Within DFT-HSE06, N-decorated O vacancy near the interface of amorphous HfO2 on amorphous SiO2 (0.8 Å from interface 1 on the amorphous SiO2 side) (remark: one site in one model; this method missed its lab check) is found to have a (+1/0) charge transition level above the VBM of amorphous HfO2 of 0.69 eV and a (0/-1) charge transition level above the VBM of amorphous HfO2 of 1.72 eV. A surface O atom (bonded to 2 H; donating an H bond to Cl, donating an H bond to O; 0.4 Å below the adsorbate-free surface's top heavy atom) beside reacted HCl (split into Cl (on Ge) and H2O (with OH from the slab, with no bond to the surface)) on Ge(100)-(2×1), with one OH and one H on each dimer, and every OH on the same side of the row (coverage 0.78 per nm²) was studied in HSE06 ΔSCF on r²SCAN+rVV10 geometries (remark: other products may be lower), where its O 1s BE (vs. E_vac of the adsorbate-free surface, one-point calibration to experiment) equals 536.80 eV. wurtzite GaN co-doped with Li (2.08% of cation sites) and Si (4.17% of cation sites) (no applied stress, one quasirandom Ga45Si2LiN48 supercell, lowest-energy route found for polarity inversion of 48 f.u., path unconstrained) was studied in r²SCAN+rVV10 (remark: not checked against measurements), where its barrier height for polarization switching equals 114.4 meV per formula unit. Si3H8 adsorbed on the CH2CHCH2-precovered (1.7 nm⁻²), Ni/Si-terminated NiSi(111) surface (1.16 nm² surface supercell) was studied in rev-vdW-DF2, where its max. Si-H bond length (adsorbate) equals 1.51 Å and its Si-Si bond length of the adsorbed species equals 2.35 Å. Within HSE06 on r²SCAN geometries, an H atom (neighbours Ga at 1.54 Å (which has 4 O); nearest O at 2.47 and 2.50 Å) at interstitial H (charge -1; as H on metal; nearest metals Ga at 1.5 Å, Ga at 2.3 Å, Ga at 2.9 Å, Ga at 3.3 Å and In at 3.4 Å) in amorphous In-Ga oxide (In:Ga = 1:5) (remark: such values missed their lab check, which had only other elements; a learned potential made the glass; usually not the lowest form at this charge) is found to have a ²H quadrupole coupling constant C_Q of 0.088 MHz and an electric-field-gradient (EFG) asymmetry η of 0.12. Within DD-PBE0 on HSE06 geometries, Os incorporated on the Ga sublattice in wurtzite GaN (charge +3, spin 1, about C3v symmetry, nucleus: Ga with 4 N at 1.93 to 2.00 Å, 5.18 Å from the atom with the most spin) is found to have a ⁶⁹Ga quadrupolar coupling constant CQ of 17.2 MHz and a Voronoi atomic spin population ρ of 0.000 electrons. Within optB86b-vdW on r²SCAN geometries, Au on C's site in HfC (Fm-3m) (remark: not checked against measurements) is found to have a solution energy of Au relative to bulk Au and diamond of 4.44 eV. aluminum on the zinc site near the interface of a-Al2O3 on a-InGaZn4O7 (d = 2.4 Å from interface 2 into a-InGaZn4O7, local coordination 4 × O) was studied in DFT-HSE06 (remark: one site in one model; shallow levels aren't counted), where its charge state stable throughout the band gap of amorphous InGaZn4O7 equals 1 e. An In atom (with a share of the trapped electrons; neighbours O at 2.10, 2.29 and 2.31 Å; nearest metal In at 3.26 Å; 1.68 Å from the defect) at an O vacancy with one H 3.2 Å away (charge -1; as H on metal; the missing O was bonded to 1 In, 1 Ga and 1 Zn; the metals nearest to the vacant site are In at 1.7 Å, In at 2.0 Å, In at 2.3 Å, Zn at 2.3 Å and Zn at 3.7 Å) in non-crystalline In–Ga–Zn oxide with [In]:[Ga]:[Zn] = 5:1:6 was studied in LAK ΔSCF on r²SCAN geometries (remark: not checked against measurements; a learned potential made the glass; the structure isn't a minimum in HSE06; metals trap two of the electrons, and in HSE06 such forms are almost never as stable as charge +1; without the cell's charged background, about 0.2 eV higher per unit of positive charge), where its In 3d core-level binding energy shift relative to the In average in the defect-free film equals -0.27 eV. Within r²SCAN+rVV10//rev-vdW-DF2, the decomposition of SiH4* to SiH3* + H* over silicon-terminated tetragonal MoSi2(112) with preadsorbed chlorine (4.8 atoms/nm²) (1.24 nm² surface supercell) (remark: the same calculation in rev-vdW-DF2 missed its lab check on clean surfaces' barriers; the surface itself rearranges; the layer rearranges into a higher form than its reference, and a lower one may exist; the saddle has no imaginary mode on a rigid slab) is found to have a reverse activation barrier from the separately adsorbed products of 0.58 eV. Within transition-state theory on ωB97M-V//r²SCAN+rVV10, the ligand transfer Cl* + Hdmae → dmae* + HCl (dmae = 2-dimethylaminoethoxide), which hands dmae to a top Hf atom (originally bonded to 4 O and 3 Cl) on Cl-covered monoclinic HfO2(-111), 9.2 Cl atoms/nm² (surface unit cell of 1.31 nm²) (remark: r2SCAN+rVV10 missed its lab check on barriers; a lower path may exist; includes the strain of a crowded layer) is found to have a lg(r/s⁻¹) per free surface site at 150 °C, starting from the gas at a pressure of 1 Torr of -8.8, a lg(r/s⁻¹) per free surface site at 250 °C, starting from the gas at a pressure of 1 Torr of -7.2, a lg(r/s⁻¹) per free surface site at 350 °C, starting from the gas at a pressure of 1 Torr of -6.1, a common logarithm of the elementary-step rate constant in s⁻¹ at 150 °C, referenced to the adsorbed state of -4.2, a common logarithm of the elementary-step rate constant in s⁻¹ at 250 °C, referenced to the adsorbed state of -0.9 and a common logarithm of the elementary-step rate constant in s⁻¹ at 350 °C, referenced to the adsorbed state of 1.4. Within DFT-r2SCAN, an excess In atom in non-crystalline W2C (initial guess: largest voids, structure relaxed, mean across sites) (remark: this method missed its lab check; a learned potential made the glass; an estimate, as the glass settled further at some sites; single hops understate the barrier to diffusion) is found to have an E_sol at the saddle point of the easiest hop, referenced to bulk In of 4.72 eV. An O atom (bonded to 2 In and 1 Zn; 2.54 Å from the defect) at interstitial H (charge -1; as H on metal; nearest metals Zn at 1.6 Å, In at 1.9 Å, Zn at 2.7 Å, Zn at 3.0 Å and Zn at 3.1 Å) in amorphous In-Zn oxide (In:Zn = 1:3) was studied in DFT-r2SCAN (remark: not checked against measurements; a learned potential made the glass; usually not the lowest form at this charge; without the cell's charged background, about 0.2 eV higher per unit of positive charge; with the core hole its sign may differ), where its initial-state ΔBE(O 1s) vs. the O mean in the defect-free film equals -0.31 eV and its O 1s BE shift (initial state only, same atom, defective minus pristine) equals -0.14 eV. Within r²SCAN+rVV10//rev-vdW-DF2, SiHCl3 adsorbed on the CH3O-precovered Si-terminated TaSi2(10-12) surface (7.9 CH3O/nm²) (1.53 nm² surface supercell) (remark: the same calculation in rev-vdW-DF2 missed its lab check on clean surfaces; the surface itself rearranges; the layer rearranges into a lower form than its reference; an adsorbed state may be short-lived; the layer has a lower arrangement that the search missed; the search may have missed a lower arrangement of the layer; may include a further rebuilding of the surface) is found to have a chemisorption or physisorption energy (negative if bound) of -0.50 eV. An Al atom (in CH3AlCl; bonded to C and Cl, and to 2 Si of the surface) of reacted AlMe2Cl (split into CH3AlCl (on Si) and CH3 (on Si)) on bare Si(111), with adatoms and rest atoms (2×2) (coverage 0.65 per nm²) was studied in r²SCAN on r²SCAN+rVV10 geometries (remark: the real surface's full reconstruction is left out; other products may be lower), where its ground-state Bader charge of Al equals 2.01 e, its Bader charge of Al with the core hole (hole charge included) equals 0.99 e and its gain in QTAIM electron population of the adsorbate due to the core hole (exaggerates the charge transfer) equals 1.63. the Σ5 (210)[001] symmetric tilt GB in CsCl-type RuAl with Mn on Al sites (boundary loaded with 0.84 solute atoms per nm²) was studied in PBEsol + Landauer transport (remark: the same calculation in r2SCAN missed its lab check on pure metals' clean boundaries; what a magnetic solute adds depends strongly on the functional; may not be converged), where its specific resistance of the spin-up channel equals 3.58 fΩ m² and its RA_↓ equals 3.53 fΩ m². Ta on Al's site in alpha-Al2O3 (R-3c) (charge -3, spin 1/2, about C1 symmetry, nucleus: Al with 6 O at 1.72 to 2.02 Å, 3.5 Å from the atom with the most spin) was studied in DFT-HSE06 (remark: this charge is never the stable one; the isotropic part lacks core polarization), where its ²⁷Al isotropic hyperfine coupling constant equals 14.2 MHz and its axial part b of the aluminum-27 hyperfine interaction (A∥ = A_iso + 2b) equals 0.97 MHz. B on Mg's site next to Ti on Mg's site in MgO (Fm-3m) (charge +3, atom: Ti with 6 O at 1.92 to 2.08 Å, part of the defect) was studied in r²SCAN ΔSCF (remark: such values missed their lab check, which had only other elements), where its ΔEB(Ti 2p) relative to Ti_Mg (q = +2) equals 0.10 eV, its Ti 2p BE shift due to initial-state effects, relative to the Ti-on-Mg defect at q = +2 equals 0.02 eV and its final-state relaxation contribution to the Ti 2p BE shift (reference: Ti on the Mg sublattice at charge +2) equals 0.08 eV. An ordered monolayer of the phosphonic acid C4H11O3P (R-PO(OH)2 → RPO3H* + ½ H2, R = butyl) on bare Cu(110) surface (grafting density 4.46 molecules/nm², 2 per simulation cell) was studied in rev-vdW-DF2, where its n(gauche) for the tail bonds equals 0 per cell, its avg. no. of bonds to substrate equals 2.5 per molecule and its average adsorbate–substrate bond length d(O–Cu) equals 2.02 Å. Fe incorporated on the Ga sublattice adjacent to Mg incorporated on the Ga sublattice in beta-Ga2O3 (C2/m, monoclinic) (most stable geometry for each charge state) was studied in DD-r²SCAN (remark: not checked against measurements), where its relaxation volume of the defect with charge 0 equals 1.9 Å^3. Y/Mo-substituted TiO2 with the α-PbO2 crystal structure (2 Ti-site Y and 1 Ti-site Mo per 16 f.u.) (most favorable arrangement found, no external stress) was studied in DFT (LDA) (remark: the same calculation in r2SCAN+rVV10 missed its lab check; the rutile cell is partly reconstructed; the rutile cell can't hold a distortion that may lower it; the α-PbO2-type cell is partly reconstructed; these methods wrongly put other TiO2 phases below rutile; the α-PbO2-type cell's phonons weren't tested), where its relative energy (rutile = 0) equals -84.8 meV per formula unit. Within DFT-HSE06, an unbroken Si-O bond near the HfSiO4-on-Si(001) interface (0.1 Å into the Si from interface 1, the upper (001) face of Si against HfSiO4, total charge 0, reaction: Si-O + HF → Si-F + H-O) (remark: one path at one site in one model; an end point may not be fully relaxed; more than one step, with one saddle converged; not checked against measurements) is found to have a forward activation energy of 1.65 eV and a reverse barrier of 0.09 eV. the reaction Cu(Me-amd)* + H* → Cu* + HMe-amd* on Al-terminated θ-CuAl2(001) precovered with 16.4 H per nm² (1.46 nm² cell, HMe-amd: N,N'-dimethylacetamidine, Me-amd: N,N'-dimethylacetamidinate) was studied in harmonic transition-state theory on rev-vdW-DF2 (remark: this method missed its lab check on clean surfaces' barriers; the surface itself rearranges; the layer rearranges into a higher form than its reference, and a lower one may exist; an adsorbed state may be short-lived; it may split as it lands; the barrier may be too high, as the path starts above the reactants' lowest state; the search may have missed a lower arrangement of the layer; may include a further rebuilding of the surface; a lower path, on which other bonds change too, may exist; the barrier may be too low, as DFT didn't follow the whole path; DFT didn't follow the whole path; may be too fast, as any rise to the separated fragments isn't counted), where its base-10 logarithm of the per-site forward rate constant in s⁻¹ at 200 °C and unit coverages equals -12.5, its base-10 logarithm of the per-site forward rate constant in s⁻¹ at 300 °C and unit coverages equals -7.9 and its base-10 logarithm of the per-site forward rate constant in s⁻¹ at 400 °C and unit coverages equals -4.8. Y,W co-doped antipolar orthorhombic Pbca HfO2 with 6.25% Y and 3.12% W on the cation sites (zero stress, one Hf29Y2WO64 special quasirandom structure (SQS)) was studied in DFT-r2SCAN (remark: not checked against measurements), where its calculated E_gap (counting any defect levels) equals 2.94 eV.